DFT results

Task: estimate the GGA-PBEsol result for CsLaTl2I6 (space group R3) (on the lattice of RbLaTl2I6).
Answer: calculated smallest direct gap 2.644 eV

Task: estimate the GGA-PBEsol result for Cs2NaRhCl6 (space group P-3m1).
Answer: elastic constant C13 0.61 GPa, elastic constant C33 18.72 GPa, elastic constant C44 3.77 GPa, Poisson's ratio (Hill average) 0.212, longitudinal speed of sound in a polycrystal 2.247 km/s and transverse speed of sound in a polycrystal 1.359 km/s